Computed values

When MgZnSiGeO6 (R3) is calculated with LAK (remark: doubtful: it includes the strain energy of another functional's geometry), the energy relative to the composition-weighted average of MgZnGe2O6 and MgZnSi2O6 in their R3 forms is 7.088 meV per atom. When monoclinic ordered Sb2Se1.5Te1.5 (#12) is calculated with PBE, the bulk modulus is 16 GPa. We ran PBEsol on the (001) surface plane of CrB-type NiB (8.9 Å slab) (remark: doubtful: it includes the strain energy of another functional's geometry) and found that its E_surf is 2.8 J m-2. We ran LDA on a neutral O interstitial (O_i) in trigonal MnSe (#164) (Se-rich limit, 36-atom supercell) (remark: doubtful: it includes the strain energy of another functional's geometry) and found that its E_form is -0.8 eV.